First-principles data

Crystal	Symmetry	Functional	High-frequency dielectric constant ε∞ (r2SCAN)
Ba2PdH4	Pnma	DFT (r2SCAN)	6.29
Zn3BeTe4	P3m1	DFT (r2SCAN)	7.42
Li2CdGeO4	I-42m	DFT (r2SCAN)	3.39
Cu2GaAlSe2S2	C2	DFT (r2SCAN)	7.32